Calculated properties

* nickel nitride (P6322, No. 182): HSE06 average DOS within approximately ±0.4 eV of the Fermi level 0.376 states/eV per atom
* Nb3Si2 (P4/mbm, No. 127), point defect Bi_Si, site fraction 1/12: r2SCAN-L average DOS within approximately ±0.4 eV of the Fermi level 0.593 states/eV per atom
* Cu3Pd7 (C2/m, No. 12): SOGGA average DOS within approximately ±0.4 eV of the Fermi level 1.083 states/eV per atom
* Al3GaW3Ge2 (C2, No. 5), point defect V_Al (q = 0) (next to 3 Ga, 2 Ge and 5 W), cell size N_atoms = 27: r2SCAN+D3(BJ)+SOC average DOS within approximately ±0.4 eV of the Fermi level 0.282 states/eV per atom
* ZnAu2Pt (P4/mmm, No. 123), point defect Ni_Au, site fraction 1/16: AM05 average DOS within approximately ±0.4 eV of the Fermi level 0.262 states/eV per atom
* MoPAs (C2/m, No. 12): r2SCAN+SOC average DOS within approximately ±0.4 eV of the Fermi level 0.282 states/eV per atom
* MnFe5Ni (R3m), Co substituting for Fe (site 4 of 5), 5% Co: r²SCAN average DOS within approximately ±0.4 eV of the Fermi level 0.820 states/eV per atom, spin polarisation near the Fermi level -61.27 %, net μ_spin per cell 71.8 μ_B, maximum site-projected spin moment 3.386 μ_B
* VIr7 (Fm-3m), neutral N interstitial, 32-atom cell: PBEsol average DOS within approximately ±0.4 eV of the Fermi level 0.756 states/eV per atom